The (001) surface of Nb2V2C3 in C2/m (10.0 Å film) was studied in HSE03 (remark: doubtful: it includes the strain energy of another functional's geometry), where its surface energy equals 2.38 J/m².
Sr substituting for La in Cs3LaI6 in P42/m (1 in 4) was studied in r2SCAN+rVV10, where its net spin moment of the cell equals 0.999 μB and its largest spin moment on one atom equals 0.158 μB.
Within PBEsol, Hf replacing Sc (14-fold site) in Ag1 Mg4 Sc3 in P4/mmm (1 in 12) is found to have a density of states within about 0.4 eV of the Fermi level of 0.833 states/eV per atom.
ordered ZnGa1.5Al0.5In in C2/m was studied in HSE06, where its density of states within about 0.4 eV of the Fermi level equals 0.308 states/eV per atom.
Within PET-OMat-S (machine-learned potential), a neutral Ge vacancy (site 2 of 5) in Sn3Si3CGe5 in Cm (36-atom cell, from the pure elements) is found to have a formation energy of 2.85 eV.
Within r2SCAN, Sn substituting for Al in Nb4Al3 in Cmmm (1 in 12) is found to have a lattice constant a of 5.202 Å, a lattice constant b of 9.047 Å, a lattice constant c of 5.042 Å, a mean distance from the doped site to its 12 nearest neighbours of 2.876 Å and a change in volume per atom of 1.206 %.
C replacing N in Ga1 N2 Ti3 in P63/mmc (1 in 16) was studied in SevenNet-l3i5 (machine-learned potential), where its substitution energy equals 1.94 eV.
Within r2SCAN+rVV10, In2 Nb1 Rh3 in P4/mmm is found to have a density of states within about 0.4 eV of the Fermi level of 0.531 states/eV per atom.
Hf3 P1 in Cmcm was studied in rev-vdW-DF2, where its density of states within about 0.4 eV of the Fermi level equals 0.619 states/eV per atom.
Within HSE06, a (100) slab of Al1 Ir2 Ti1 Y1 in I-4m2 (4.0 Å film) is found to have a work function of 3.79 eV.
Cd replacing Ga (site 1 of 3) in Au3 Ca2 Ga4 In1 in P-4m2 (5% Cd) was studied in r2SCAN, where its lattice constant a equals 4.274 Å, its lattice constant c equals 11.43 Å, its mean distance from the doped site to its 4 nearest neighbours equals 2.762 Å and its change in volume per atom equals 0.862 %.
A (010) slab of Eu1 Ir1 Sn2 in Cmcm (11.0 Å film) was studied in HSE06, where its work function equals 2.91 eV.
Within r2SCAN+D3(BJ), Ag replacing Hg in stannite Cu2HgSiTe4 in I-42m (1 in 5) is found to have a calculated widest gap near the Fermi level of 0.402 eV and a calculated gap between filled and empty levels of 0.000 eV.
Within r2SCAN, Sb replacing P (site 1 of 3) in Al1 As2 B4 P3 in R3m (1 in 12) is found to have a substitution energy of 1.64 eV.
Ir substituting for Rh (next to 12 Rh) in TaRh7 in Fm-3m (1 in 28) was studied in HSE06, where its density of states within about 0.4 eV of the Fermi level equals 0.711 states/eV per atom.
Within r2SCAN, W replacing Zr (site 1 of 2) in B2 Co3 Zr1 in R-3m (1 in 6) is found to have a lattice constant a of 8.349 Å, a lattice constant c of 8.857 Å, a mean distance from the doped site to its 20 nearest neighbours of 2.873 Å and a change in volume per atom of -1.405 %.
Within HSE06, MgCdZn6S8 in P-42m is found to have a calculated widest gap near the Fermi level of 3.177 eV and a calculated gap between filled and empty levels of 3.177 eV.
Na3 P2 Sb1 Sr3 in P-62m was studied in PBEsol, where its electron effective mass equals 0.18 electron masses.
Within BEEF-vdW, Au substituting for Pd in Pd3In7 in Im-3m (1 in 12) (remark: doubtful) is found to have a density of states within about 0.4 eV of the Fermi level of 0.227 states/eV per atom.
Within SevenNet-l3i5 (machine-learned potential), a neutral Bi vacancy in Ti4C3Bi in R-3m (32-atom cell, from the pure elements) is found to have a formation energy of 0.36 eV.
Within PBEsol, Sc replacing Y (next to 1 As, 2 P and 3 Te) in As1 P3 Te4 Y8 in R-3m (1 in 16) is found to have a density of states within about 0.4 eV of the Fermi level of 0.355 states/eV per atom.
A (010)-oriented film of Mg1 Ni2 Zr1 (about 10 Å thick (on the ordered crystal's own axes)) was studied in BEEF-vdW, where its density of states within about 0.2 eV of the Fermi level equals 0.822 states/eV per atom.
Within r2SCAN, a (11-20) slab of Al1 Co3 in P-6m2 (6.4 Å film) is found to have a density of states within about 0.2 eV of the Fermi level of 0.700 states/eV per atom, a spin polarisation near the Fermi level of -53.58 % and a largest spin moment on one atom of 2.068 μB.
Na1 Rb1 Se1 in P4/nmm was studied in PBEsol, where its formation energy equals -1.08 eV per atom.